DFT results

AlAs (F-43m), C on As's site at the As core of the 30° Shockley partial, Burgers vector 1/6⟨112⟩, line along ⟨110⟩, glide plane (111), core structure: glide set, with its core atoms paired along the line, one defect per 16.1 Å of line | r2SCAN (remark: this method missed its lab check in Si; includes the potential of a charged line, which depends on the cell) | dislocation binding energy of the defect with charge -1, positive if attractive 0.63 eV
cubic Si (Fd3̄m, cubic), Ga interstitial at the perfect 60° dislocation, Burgers vector 1/2⟨110⟩, line along ⟨110⟩, glide plane (111), core structure: glide set, with a 5/7 ring and its core atoms paired along the line, one defect per 15.4 Å of line | r2SCAN (remark: this method missed its lab check) | defect–dislocation binding energy at EF = EV + 0.21 eV, positive for attraction 1.67 eV | defect–dislocation binding energy at EF = EV + 0.34 eV, positive for attraction 1.67 eV
cubic Ta (Im3̄m, cubic), He interstitial at the 1/2⟨111⟩ screw dislocation, dislocation with b = 1/2⟨111⟩ lying along ⟨111⟩, defect–image distance 8.5 Å along the line | r2SCAN on PBEsol geometries (remark: this method missed its lab check) | Eb to the dislocation, positive if attractive 0.03 eV
hexagonal SiC (P6₃mc, hexagonal), interstitial N at the core of the basal 90° Shockley partial dislocation with Si core atoms, 4H polytype, Burgers vector 1/3⟨1-100⟩, line along ⟨11-20⟩, glide plane (0001), core structure: glide set, with the double-period reconstruction, one defect per 12.3 Å of line | r2SCAN (remark: this method missed its lab check in Si) | binding energy to the dislocation (positive = attractive) for a mid-gap Fermi level, charge state +1 at the core and 0 in the bulk 3.20 eV | dislocation binding energy of the defect with charge +2, positive if attractive 4.03 eV | dislocation binding energy of the defect with charge +1, positive if attractive 3.93 eV | dislocation binding energy of the defect with charge 0, positive if attractive 2.89 eV | dislocation binding energy of the defect with charge -1, positive if attractive 2.99 eV